DFT results

Calculations on Al₃Hf₆CN₂ in C2/m with HISS yield a DOS near E_F (about ±0.4 eV) of 0.227 states/eV per atom.
Calculations on Ru₅CoW₂ in I4/mmm with HISS yield a DOS near E_F (about ±0.4 eV) of 0.575 states/eV per atom and a highest Γ-point phonon frequency of the simulation cell of 285.2 cm^-1.
With PBEsol, we obtain for RuNi₅Zr₄Hf₂ in I4mm a DOS near E_F (about ±0.4 eV) of 0.994 states/eV per atom and a highest Γ-point phonon frequency of the simulation cell of 214.4 cm^-1.
With HSE06, we obtain for Ni₂La₂AsP in Amm2 a DOS near E_F (about ±0.4 eV) of 0.264 states/eV per atom.
With PBEsol+SOC, we obtain for CoFe in Amm2 (remark: doubtful) a DOS near E_F (about ±0.4 eV) of 1.831 states/eV per atom, a largest atomic spin magnetic moment of 0.250 Bohr magnetons, a maximum absolute local orbital moment of 0.011 Bohr magnetons and a mixing energy relative to Co and Fe in the P63/mmc structure of 77.35 meV per atom. In experiments on Fe0.5Co0.5 (B2, Pm-3m), the ordered moment is 3 μB (for Fe, ordered alloy, approximate value, polarised neutron diffraction).
Calculations on Ti3Ta3C4N2 in P4mm with HISS yield a DOS near E_F (about ±0.4 eV) of 0.256 states/eV per atom.
With r²SCAN+SOC, we obtain for Rh₂RuCuZr₈ in I4/mmm a DOS near E_F (about ±0.4 eV) of 0.738 states/eV per atom.
With r²SCAN+rVV10, we obtain for Mo₂TiReTe₈ in Pmm2 a DOS near E_F (about ±0.4 eV) of 0.471 states/eV per atom, a DOS spin polarization near E_F of 9.66 % and a largest atomic spin magnetic moment of 0.475 Bohr magnetons.
Calculations on Ga₂In₂N₃Sb in Pm with HSE06 yield a DOS near E_F (about ±0.4 eV) of 0.088 states/eV per atom.
With PBEsol, we obtain for Nb₃TaB₄ in Cm a DOS near E_F (about ±0.4 eV) of 0.237 states/eV per atom.
Calculations on C₃Si₁₁ in R3m with HSE06 yield a DOS near E_F (about ±0.4 eV) of 0.079 states/eV per atom.
With AM05, we obtain for Al₂AgAu₂Sr in C2/m a DOS near E_F (about ±0.4 eV) of 0.355 states/eV per atom.
Calculations on VMoP2 in Pmm2 (1 + 1 superlattice) with OFR2 yield a DOS near E_F (about ±0.4 eV) of 0.518 states/eV per atom.
With LDA, we obtain for YNiSe in Amm2 a DOS near E_F (about ±0.4 eV) of 0.502 states/eV per atom and a highest Γ-point phonon frequency of the simulation cell of 298.7 cm^-1.
With r²SCAN, we obtain for Zn₄Ag₂Au₄SrBa in C2/m a DOS near E_F (about ±0.4 eV) of 0.354 states/eV per atom.
With GAM, we obtain for In₃Pd₃Pt₃Sc₂Zr in Imm2 a DOS near E_F (about ±0.4 eV) of 0.578 states/eV per atom.
Calculations on Au₃PO₄ in P3̄m1 with PBEsol yield a DOS near E_F (about ±0.4 eV) of 0.518 states/eV per atom.
With LDA, we obtain for PdLa₂Si₃ in C2 a DOS near E_F (about ±0.4 eV) of 0.512 states/eV per atom.
Calculations on B2 CoHf in Pm-3m with PBEsol+SOC yield a DOS near E_F (about ±0.4 eV) of 0.952 states/eV per atom, a largest atomic spin magnetic moment of 0.809 Bohr magnetons and a maximum absolute local orbital moment of 0.056 Bohr magnetons.
Calculations on Ta₂TiZrSi₂ in P4mm with optB88-vdW yield a DOS near E_F (about ±0.4 eV) of 0.519 states/eV per atom.
With HSE06, we obtain for In₂B₄As₃Sb₃ in P3m1 a DOS near E_F (about ±0.4 eV) of 0.030 states/eV per atom.
With PBEsol, we obtain for Ni₂PtFeB₂ in Fmm2 a DOS near E_F (about ±0.4 eV) of 0.777 states/eV per atom, a DOS spin polarization near E_F of -23.20 %, a highest Γ-point phonon frequency of the simulation cell of 578.5 cm^-1 and a largest atomic spin magnetic moment of 1.790 Bohr magnetons.
With LAK, we obtain for CdAg₂Se₄ in I4₁/a a DOS near E_F (about ±0.4 eV) of 0.300 states/eV per atom.
With HSE06, we obtain for damiaoite (In₂Pt) (remark: doubtful) a DOS near E_F (about ±0.4 eV) of 0.291 states/eV per atom.